## NdYB₂N₄ [P1]
DFT (r2SCAN) results
heat of formation: -1.59 eV per atom

## GeSbBr [P-3m1]
r²SCAN+D4 results
heat of formation: -0.19 eV per atom